With r²SCAN+rVV10, we obtain for cubic cobalt sulfoantimonide [P2_13] a bulk modulus K of 125 GPa. With r²SCAN+rVV10, we obtain for TlSe-type thallium indium sulfide [I4/mcm] a formation energy per atom of -0.68 eV atom⁻¹. Calculations on Zr2Ge [I4/mcm] (compare: mixture) with RPBE against the same mixture relaxed again yield a RPBE formation energy with respect to the mixture of competing phases of -18 meV/atom. With the RPA on formation and cohesion (on r²SCAN's orbitals), we obtain for rhombohedral SrZr(BO3)2 [R-3] (remark: from hcp Zr) a random-phase-approximation (RPA) formation energy of -3.17 eV atom⁻¹. With r²SCAN+rVV10, we obtain for monoclinic strontium hexahydroxocuprate(II) [P2_1/c] (remark: the magnetic order is undecided) a magnetization M of 0.00 μB per atom. Calculations on Mn2Ti3O8 [C2/m] with hybrid DFT (HSE06) yield a Young's modulus E from the HSE06 hybrid functional of 104 GPa, a modulus of elasticity in shear of 37.5 GPa and a bulk modulus K at the HSE06 level of 158 GPa. Calculations on the (100) surface of FeAl [P4/mmm] with DFT (r2SCAN) yield a surface formation energy of 2.28 J m⁻². With DFT (r2SCAN), we obtain for OsAsP [P2/m] a formation energy per atom of -0.40 eV atom⁻¹. With r²SCAN+U, we obtain for triclinic YFeW2O8 [P-1] a ρ of 7.51 g/cm³ and an E_hull (compound itself excluded from the hull) of 5 meV/atom. Calculations on Hf2S [P63/mmc] with DFT (r2SCAN) yield a ρ of 11.13 g/cm³, an E_hull (compound itself excluded from the hull) of -43 meV/atom and a Fermi-level density of states of 0.37 per eV per atom. When Hf2S (P63/mmc) is measured, the density is 11 g/cm³ (x-ray). With r²SCAN+U, we obtain for orthorhombic CdVO3 [Pnma] a calculated minimum direct band gap of 1.50 eV. Calculations on the (130) face of tetragonal Ta4N5 [I4/m] with DFT (r2SCAN) yield a WF of 3.14 eV. Calculations on the (10-1) face of monoclinic Na2Bi4O7 [C2/c] with DFT (r2SCAN) yield a surface formation energy of 0.30 J m⁻². Calculations on monoclinic Hf3ZrN [Pm] with DFT (r2SCAN) yield a magnetization M of 0.00 μB per atom. With DFT (r2SCAN), we obtain for the (010) surface of KNaZn3O4 [Cm] a surface formation energy of 0.81 J m⁻². Calculations on tetragonal Fe3GaAl2 [P4/mmm] with DFT (r2SCAN) yield a formation energy per atom of -0.20 eV atom⁻¹. Calculations on orthorhombic potassium ethanedioate [Pbam] with G0W0 from r²SCAN yield a minimum vertical band gap from one-shot GW with spin-orbit coupling of 6.68 eV and a calculated energy difference between the lowest direct and fundamental quasiparticle gaps (G₀W₀ including spin–orbit coupling) of 0.00 eV. With r²SCAN+rVV10, we obtain for Zn2Sn2Sb3P [C2] a ρ of 5.54 g/cm³, an E_hull (compound itself excluded from the hull) of 21 meV/atom and a cohesive energy of 2.89 eV atom⁻¹. Calculations on tetragonal Na2GaH5 [I4_1/amd] with DFT (r2SCAN) yield a mass of H2 liberated in step 1 per unit mass of starting material of 1.67 %. Calculations on tetragonal CaCdTe2 [I-42d] with HSE06 with spin-orbit coupling yield a calculated electronic band gap of 2.55 eV. With HSE06+D3, we obtain for alacránite (As8S9) [P2/c] a formation energy per atom of -0.13 eV atom⁻¹. Calculations on monoclinic BaMg3TiN4 [Cm] with hybrid DFT (HSE06) yield a calculated minimum direct band gap of 3.63 eV. Calculations on orthorhombic diyttrium triselenide [Fddd] with DFT (r2SCAN) yield a magnetization M of 0.00 μB per atom. Calculations on cubic Hf3WN4 [Pm-3m] (spin-unpolarized) with DFT (r2SCAN) yield a bulk modulus K of 302 GPa.